{"compound": "amorphous multicomponent oxide with In, Ga and Zn cations in a mole ratio of 2:3:1", "system": "In atom (bonded to 4 O and 2 H; to 6 O without the defect; 1.91 Å from the defect) at an O vacancy holding two H (charge 0; as two H on metals; the missing O was bonded to 1 In and 2 Ga; nearest metals Ga at 2.0 Å, In at 2.1 Å, Ga at 2.5 Å, In at 3.0 Å and Ga at 3.4 Å)", "method": "HSE06 on r²SCAN geometries", "remark": "such values missed their lab check, which had only other elements; a learned potential made the glass", "quadrupole coupling constant C_Q of ¹¹⁵In [MHz]": 365}
{"compound": "amorphous multicomponent oxide with In, Ga and Zn cations in a mole ratio of 10:1:1", "system": "In atom (bonded to 5 O; 2.92 Å from the defect) at interstitial H (charge -1; as H on metal; nearest metals In at 1.8 Å, In at 2.6 Å, In at 2.9 Å, In at 3.0 Å and In at 3.1 Å)", "method": "HSE06 on r²SCAN geometries", "remark": "such values missed their lab check, which had only other elements; a learned potential made the glass; the structure isn't a minimum in HSE06; usually not the lowest form at this charge; the sign means little, as η is near 1", "quadrupole coupling constant C_Q of ¹¹⁵In [MHz]": 247}
{"compound": "amorphous In-Zn oxide (In:Zn = 1:2)", "system": "In atom (bonded to 5 O; to 4 O without the defect; 3.88 Å from the defect) at interstitial H (charge -1; as a hydroxyl; nearest metals Zn at 2.4 Å, Zn at 2.4 Å, In at 2.6 Å, In at 2.7 Å and Zn at 2.7 Å)", "method": "LAK on r²SCAN geometries", "remark": "such values missed their lab check, which had only other elements; a learned potential made the glass; it may ionize in a larger cell; metals trap two of the electrons, and in HSE06 such forms are almost never as stable as charge +1; includes a lasting rearrangement of the glass", "quadrupole coupling constant C_Q of ¹¹⁵In [MHz]": 233}
{"compound": "amorphous In-Ga-Zn oxide (In:Ga:Zn = 5:1:3)", "system": "In atom (bonded to 6 O at 2.10 to 2.40 Å), defect-free, quenched sample 5", "method": "HSE06 on r²SCAN geometries", "remark": "such values missed their lab check, which had only other elements; a learned potential made the glass", "quadrupole coupling constant C_Q of ¹¹⁵In [MHz]": -90}
{"compound": "amorphous In-Zn oxide (In:Zn = 5:1)", "system": "In atom (bonded to 5 O; to 6 O without the defect; 3.68 Å from the defect) at interstitial H (charge -1; as H on metal; nearest metals In at 1.9 Å, In at 2.0 Å, In at 2.9 Å, In at 3.1 Å and In at 3.3 Å)", "method": "HSE06 on r²SCAN geometries", "remark": "such values missed their lab check, which had only other elements; a learned potential made the glass; usually not the lowest form at this charge; includes a lasting rearrangement of the glass", "quadrupole coupling constant C_Q of ¹¹⁵In [MHz]": 371}
{"compound": "amorphous multicomponent oxide with In, Ga and Zn cations in a mole ratio of 3:1:2", "system": "In atom (bonded to 6 O; 3.85 Å from the defect) at an O vacancy with one H 3.6 Å away (charge -1; as H on metal; the missing O was bonded to 3 In and 1 Ga; the metals nearest to the vacant site are Zn at 1.5 Å, Ga at 1.6 Å, In at 2.5 Å, Zn at 2.8 Å and Zn at 3.5 Å)", "method": "LAK on r²SCAN geometries", "remark": "such values missed their lab check, which had only other elements; a learned potential made the glass; it may ionize in a larger cell; metals trap two of the electrons, and in HSE06 such forms are almost never as stable as charge +1", "quadrupole coupling constant C_Q of ¹¹⁵In [MHz]": -247}
{"compound": "amorphous multicomponent oxide with In, Ga and Zn cations in a mole ratio of 5:1:6", "system": "In atom (bonded to 5 O; 2.41 Å from the defect) at interstitial H (charge +1; as a hydroxyl; nearest metals In at 2.4 Å, Zn at 2.5 Å, In at 2.6 Å, In at 2.7 Å and In at 3.0 Å)", "method": "r2SCAN", "remark": "such values missed their lab check, which had only other elements; a learned potential made the glass", "quadrupole coupling constant C_Q of ¹¹⁵In [MHz]": 49, "quadrupolar asymmetry": 0.72}
{"compound": "amorphous In-Ga oxide (In:Ga = 2:1)", "system": "In atom (bonded to 5 O; 3.51 Å from the defect) at an O vacancy holding one H (charge -1; as H on metal; the missing O was bonded to 2 In and 1 Ga; nearest metals Ga at 1.8 Å, In at 2.0 Å, In at 2.4 Å, In at 3.4 Å and In at 3.5 Å)", "method": "LAK on r²SCAN geometries", "remark": "such values missed their lab check, which had only other elements; a learned potential made the glass; it may ionize in a larger cell; metals trap two of the electrons, and in HSE06 such forms are almost never as stable as charge +1; includes a lasting rearrangement of the glass", "quadrupole coupling constant C_Q of ¹¹⁵In [MHz]": 291}
{"compound": "amorphous In-Ga-Zn oxide (In:Ga:Zn = 2:1:1)", "system": "In atom (bonded to 6 O; 3.64 Å from the defect) at an O vacancy holding one H (charge -1; as H on metal; the missing O was bonded to 1 Ga and 2 Zn; nearest metals Zn at 1.6 Å, Ga at 1.6 Å, Zn at 2.6 Å, Zn at 2.7 Å and Zn at 3.4 Å)", "method": "r2SCAN", "remark": "such values missed their lab check, which had only other elements; a learned potential made the glass; it may ionize in a larger cell; metals trap two of the electrons, and in HSE06 such forms are almost never as stable as charge +1", "quadrupole coupling constant C_Q of ¹¹⁵In [MHz]": -116, "quadrupolar asymmetry": 0.63}
{"compound": "amorphous multicomponent oxide with In, Ga and Zn cations in a mole ratio of 3:1:1", "system": "In atom (bonded to 6 O at 2.11 to 2.30 Å), quenched, defect-free, sample ID 5", "method": "r2SCAN", "remark": "such values missed their lab check, which had only other elements; a learned potential made the glass", "quadrupole coupling constant C_Q of ¹¹⁵In [MHz]": 163, "quadrupolar asymmetry": 0.63}
{"compound": "indium zinc oxide (amorphous, 2 In per 1 Zn)", "system": "In atom (bonded to 5 O; to 6 O without the defect; 2.69 Å from the defect) at an O vacancy (charge +2; the missing O was bonded to 3 In; nearest metals In at 2.3 Å, In at 2.7 Å, In at 2.8 Å, Zn at 2.9 Å and Zn at 3.0 Å)", "method": "HSE06 on r²SCAN geometries", "remark": "such values missed their lab check, which had only other elements; a learned potential made the glass; includes a lasting rearrangement of the glass", "quadrupole coupling constant C_Q of ¹¹⁵In [MHz]": 290}
{"compound": "amorphous In-Ga-Zn oxide (In:Ga:Zn = 1:2:1)", "system": "In atom (bonded to 5 O at 2.08 to 2.19 Å), defect-free, quenched sample 5", "method": "r2SCAN", "remark": "such values missed their lab check, which had only other elements; a learned potential made the glass", "quadrupole coupling constant C_Q of ¹¹⁵In [MHz]": 274, "quadrupolar asymmetry": 0.84}
{"compound": "amorphous In-Ga-Zn oxide (In:Ga:Zn = 4:1:1)", "system": "In atom (bonded to 6 O; 3.97 Å from the defect) at interstitial H (charge +1; as a hydroxyl; nearest metals Zn at 2.5 Å, In at 2.6 Å, In at 2.6 Å, In at 3.3 Å and Zn at 3.4 Å)", "method": "HSE06 on r²SCAN geometries", "remark": "such values missed their lab check, which had only other elements; a learned potential made the glass; the sign means little, as η is near 1", "quadrupole coupling constant C_Q of ¹¹⁵In [MHz]": 247}
{"compound": "indium gallium oxide (amorphous, 1 In per 2 Ga)", "system": "In atom (with a share of the trapped electrons; neighbours O at 2.17 and 2.18 Å; nearest metal In at 3.08 Å; 2.49 Å from the defect) at an O vacancy holding one H (charge -1; as H on metal; the missing O was bonded to 2 In and 1 Ga; nearest metals Ga at 1.6 Å, In at 2.4 Å, In at 2.5 Å, Ga at 3.2 Å and Ga at 3.4 Å)", "method": "LAK on r²SCAN geometries", "remark": "such values missed their lab check, which had only other elements; a learned potential made the glass; metals trap two of the electrons, and in HSE06 such forms are almost never as stable as charge +1; includes a lasting rearrangement of the glass; the sign means little, as η is near 1", "quadrupole coupling constant C_Q of ¹¹⁵In [MHz]": 397, "quadrupolar asymmetry": 0.90}
{"compound": "amorphous multicomponent oxide with In, Ga and Zn cations in a mole ratio of 1:1:2", "system": "In atom (bonded to 6 O at 2.07 to 2.52 Å), quenched, defect-free, sample ID 8", "method": "HSE06 on r²SCAN geometries", "remark": "such values missed their lab check, which had only other elements; a learned potential made the glass", "quadrupole coupling constant C_Q of ¹¹⁵In [MHz]": 358}
{"compound": "amorphous In2O3", "system": "In atom (bonded to 6 O at 2.10 to 2.35 Å), defect-free, quenched sample 6", "method": "r2SCAN", "remark": "such values missed their lab check, which had only other elements; a learned potential made the glass", "quadrupole coupling constant C_Q of ¹¹⁵In [MHz]": 173, "quadrupolar asymmetry": 0.55}